MgZrRh2 (space group P4/mmm)
functional: DFT (r2SCAN)
R(450 nm): 41 %
R(550 nm): 48 %
R(633 nm): 55 %
R(650 nm): 56 %